{"compound": "Cu₂TeI₂Br₄", "space_group": "P1̄", "method": "r2SCAN+rVV10", "volume [Å³ per atom]": 30.4}
{"compound": "NbPd2", "space_group": "Immm", "system": "-3% biaxial strain in the (100) plane", "method": "rVV10", "volume [Å³ per atom]": 16.0}
{"compound": "GaIn₂NAs₂", "space_group": "P3m1", "method": "rev-vdW-DF2", "volume [Å³ per atom]": 22.4}
{"compound": "Sn₃S₃Se₂Te", "space_group": "P3m1", "method": "optPBE-vdW", "volume [Å³ per atom]": 26.9}